[r2SCAN meta-GGA] O vacancy with an extra NH near the interface between amorphous InGaZnO4 and its amorphous SiO2 overlayer (structural model 2), 3.2 Å into the amorphous InGaZnO4 from interface 1 (remark: one site in one model; the passivant doesn't stay bonded at the defect; includes a wider rearrangement of the stack; not checked against measurements): Eb (positive if bound) relative to an isolated NH radical at fixed charge +1 = 4.22 eV